First-principles data

Calculations on hafnium-site sodium (Na_Hf) in HfZrO4 (Cmmm) with HSE06 (remark: the host's gap may be too narrow) yield a transition level above valence band (+1/0) of 0.56 eV, a transition level below conduction band (+1/0) of 4.76 eV, a transition level above valence band (0/-3) of 1.05 eV and a transition level below conduction band (0/-3) of 4.27 eV.
With r2SCAN+rVV10, we obtain for Zr on Mo's site beside a vacancy of Se in free-standing monolayer 2H-MoSe2 (remark: such values missed their lab check) a transition level above valence band (-1/-2) of 1.39 eV, a transition level below conduction band (-1/-2) of 0.18 eV and a transition level relative to the vacuum level (-1/-2) of -4.19 eV.